| Formula | Symmetry | Case | Theory | Remark | Result |
|---|---|---|---|---|---|
| MnFePtNi | Imm2 | neutral missing Pt atom, 32-atom cell | OFR2 | - | density of states within about 0.4 eV of the Fermi level 1.097 states/eV per atom; spin polarisation near the Fermi level -5.19 %; net spin moment of the cell 1.662 μB; largest spin moment on one atom 3.366 μB |
| SnWSe$_4$ | P2/m | - | LDA+SOC | - | density of states within about 0.4 eV of the Fermi level 0.476 states/eV per atom |
| Y$_3$RuGa$_3$Ge$_2$ | P31m | neutral missing Y atom, 27-atom cell | optB88-vdW | - | density of states within about 0.4 eV of the Fermi level 0.435 states/eV per atom |
| HfZr$_3$WC$_5$ | R3m | neutral missing Zr atom (site 1 of 3), 30-atom cell | HSE06 | - | density of states within about 0.4 eV of the Fermi level 0.319 states/eV per atom |
| Mo$_2$CrRuN$_4$ | P-3m1 | Cl atom occupying a N lattice site (next to 3 Mo and 3 Ru), 1 in 16 | HSE06 | - | density of states within about 0.4 eV of the Fermi level 0.266 states/eV per atom; spin polarisation near the Fermi level -12.90 %; net spin moment of the cell 5.604 μB; largest spin moment on one atom 2.716 μB |
| RhNiCu$_2$ | I-4m2 | Pt atom occupying a Rh lattice site, 1 in 8 | PBEsol | - | density of states within about 0.4 eV of the Fermi level 1.133 states/eV per atom; spin polarisation near the Fermi level -26.91 %; net spin moment of the cell 8.112 μB; largest spin moment on one atom 0.549 μB |
| Ca$_2$Pt$_3$PdAl$_4$ | P-4m2 | neutral Al-on-Pd antisite, 40-atom cell | r2SCAN | - | density of states within about 0.4 eV of the Fermi level 0.454 states/eV per atom |
| Hf4NbCN4 | Cm | neutral O interstitial, 30-atom cell | MS-PBEl | - | density of states within about 0.4 eV of the Fermi level 0.254 states/eV per atom |
| CoAl3 | P63/mmc | neutral Al-on-Co antisite, 32-atom cell | AM05 | - | density of states within about 0.4 eV of the Fermi level 0.342 states/eV per atom |
| PdAuAgCu | P4mm | Zn substituting for Au, 1 in 8 | PBEsol | - | density of states within about 0.4 eV of the Fermi level 0.337 states/eV per atom |
| YbPdTl | P31m | Hf atom occupying an Yb lattice site, 1 in 9 | SOGGA | doubtful | density of states within about 0.4 eV of the Fermi level 0.477 states/eV per atom |
| NbW$_3$S$_3$Se$_5$ | Cm | neutral missing W atom (site 1 of 3), 24-atom cell | optB88-vdW | doubtful: the cell, or its vacuum, may be too small for this result | density of states within about 0.4 eV of the Fermi level 0.429 states/eV per atom |
| Au$_3$Sb$_2$ | P2$_1$/c | Ag atom occupying an Au lattice site (6-fold site), 1 in 18 | PBEsol | - | density of states within about 0.4 eV of the Fermi level 0.378 states/eV per atom |
| 6R-TaSe$_2$ | R3m | As atom occupying a Se lattice site (site 1 of 4), 1 in 16 | rev-vdW-DF2 | doubtful: the cells may differ in a second way, such as a distortion that only some of them made, so their differences needn't come from the stated change | density of states within about 0.4 eV of the Fermi level 0.525 states/eV per atom |
| Ta$_7$Mo | P4/mmm | W atom occupying a Mo lattice site, 1 in 4 | r2SCAN+SOC | - | density of states within about 0.4 eV of the Fermi level 1.170 states/eV per atom |
| Y$_4$SiSe$_3$ | I4/mmm | neutral missing Si atom, 32-atom cell | AM05 | - | density of states within about 0.4 eV of the Fermi level 0.423 states/eV per atom |